Calculated properties

According to DFT (r2SCAN), CaCs2H2F2 in I4/mmm (pressurized to 2 GPa) has a change in volume of -6.722 %.
According to DFT (r2SCAN), SnCaF6 in P312 (pressurized to 4 GPa) has a change in volume of -9.717 %.
According to HSE06+D3, CIN in R3m (pressurized to 4 GPa) has a change in volume of -26.49 %.
At the DFT (r2SCAN) level, GaAl2N3 in I4/mmm (at 20 GPa) shows a change in volume of -6.331 %.
At the DFT (r2SCAN) level, Sc3C2 in P-3m1 (at 15 GPa) shows a change in volume of -20.23 %.
At the DFT (r2SCAN) level, HfSiC2 in P6_3mc (pressurized to 10 GPa) shows a change in volume of -5.028 %.
At the DFT (r2SCAN) level, AlGaN2 in R3m (pressurized to 4 GPa) shows a change in volume of -1.886 %.
At the DFT (r2SCAN) level, B7N5P2 in I-4m2 (pressurized to 20 GPa) shows a change in volume of -5.979 %.